rhombohedral KLaTe$_2$ (potassium lanthanum telluride) (space group R-3m, rhombohedral); r2SCAN+rVV10; calculated density 4.68 g/cm³; energy above the convex hull of competing phases -92 meV atom⁻¹; cohesive energy (E$_{coh}$) 4.27 eV atom⁻¹
orthorhombic MnFeP$_2$ (manganese iron phosphide) (space group Pmn2$_1$, orthorhombic); r2SCAN; formation energy -0.46 eV atom⁻¹
orthorhombic PbThTe$_3$ (lead thorium telluride) (space group Pnma, orthorhombic), interstitial hydrogen; r2SCAN+rVV10, against HSE06's band edges; position of the defect's donor level below E$_{CBM}$ 1.39 eV; interstitial hydrogen acceptor energy E$_A$ − E$_V$ 0.35 eV; deepest defect level measured from the nearest band edge 0.35 eV
chalcopyrite zinc silicon diphosphide (space group I-42d, tetragonal), (101) slab; HSE06, with the vacuum from r2SCAN+rVV10; HSE06 ionization potential 5.41 eV; electron affinity χ calculated with HSE06 3.44 eV
Rh$_3$Ag/Rh(111) under +2% strain at 200 °C; RPBE; d-band center ε$_d$ -1.57 eV; E$_{exch}$ with layer 2 (minimum) 1.10 eV
hexagonal ZrNd$_2$C$_2$Se (space group P6$_3$/mmc, hexagonal); r2SCAN; calculated density 7.00 g/cm³; energy above the convex hull of competing phases 200 meV atom⁻¹; density of states at the Fermi level 0.17 per eV per atom
4H-SiC crystal grown in hydrogen (10^−1.7 bar, 1875 °C, anion share 1) with Al incorporated at 10^17.8 cm⁻³; r2SCAN (remark: hydrogen from H2 or its compound with the anion, whichever gives it the lower chemical potential); log10 hole carrier concentration (cm-3) 17.31; acceptor binding energy 0.160 eV; common logarithm of the compensating charge per cubic centimetre 12.54; dopant supersaturation -1.76 eV
rhombohedral AgTi$_2$NbS$_6$ (silver titanium niobium sulfide) (space group R-3, rhombohedral), (11-20) slab; r2SCAN+rVV10; specific surface energy 0.59 J/m2
trigonal lithium hexafluoroplumbate(IV) (space group P-31m, trigonal); HSE06; calculated E$_g$^dir 5.50 eV
Zr(HPO3)2 (space group P-3m1); r2SCAN+rVV10; net magnetization 0.00 Bohr magnetons per atom
hexagonal KCuSe (potassium copper selenide) (space group P6$_3$/mmc, hexagonal); r2SCAN; calculated density 4.18 g/cm³; energy above the convex hull of competing phases 13 meV atom⁻¹; cohesive energy (E$_{coh}$) 3.23 eV atom⁻¹
NaTaTe2 (space group P31m); r2SCAN+rVV10; calculated density 7.35 g/cm³; energy above the convex hull of competing phases 49 meV atom⁻¹; cohesive energy (E$_{coh}$) 4.25 eV atom⁻¹